At the PBEsol ΔSCF on r²SCAN+rVV10 geometries level, a B atom (bonded to 3 C, and to 2 Ru of the surface) of intact adsorbed BMe3 on bare, unpassivated (110) RuAl (surface coverage 1.00 nm⁻²) (remark: its lab check passed, but had no case like this) shows a core-level B 1s binding energy (from the Fermi level, calibrated to one measured line) of 188.84 eV.